Computed values

* monoclinic Y<sub>2</sub>CeCs<sub>2</sub>S<sub>6</sub> in No. 12: r2SCAN+rVV10 shifted to the HSE06 gap calculated onset–gap separation (E<sub>onset</sub> − E<sub>gap</sub>) 0.16 eV, direct absorption onset at α = 10 μm⁻¹ 3.06 eV, 589 nm absorption coefficient due to k-conserving transitions 0.00 per μm, limiting efficiency of a 0.5-micrometre-thick solar cell based on the direct absorption spectrum 8.1 %
* BaCu2GeS4 in I-42m: DFT (r2SCAN) (remark: elastically unstable) theoretical density 4.50 g/cm³; vs experiment: BaCu2GeS4 (trigonal): density = 4.43 g/cm³ (calculated from X-ray cell)